We ran DFT-r2SCAN on Cu₂Y₃B₂N₃ (space group I4/mmm, No. 139) and found that its G is 107 GPa, its E-modulus is 266 GPa, its Poisson's coefficient ν is 0.24, its ρ_calc is 6.14 g/cm³, its inverse volume compressibility is 171 GPa and its elastic anisotropy (universal index) is 0.30.
We ran DFT-r2SCAN on Al₅Mg (space group P6̄m2, No. 187) and found that its principal EFG component Vzz at the Mg site is 0.26 ×10²¹ V/m², its asymmetry parameter η of the Mg EFG tensor is 0.00, its magnitude of the Mg quadrupole coupling constant is 1.25 MHz and its position of the highest-frequency peak in the magnesium NQR spectrum is 0.375 MHz.
When ScRhO3 (space group Pnma) is calculated with DFT-r2SCAN, the conduction-band effective mass along b is 1.5 m_0, the electron effective mass along c is 2.1 m_0 and the me* along a is 9.4 m_0.
When BaSiTeO6 (space group P312) is calculated with DFT-r2SCAN, the mean atoms-in-molecules (AIM) charge on Ba is 1.71 e, the mean atoms-in-molecules (AIM) charge on Si is 3.31 e, the mean atoms-in-molecules (AIM) charge on Te is 3.42 e and the mean atoms-in-molecules (AIM) charge on O is -1.41 e.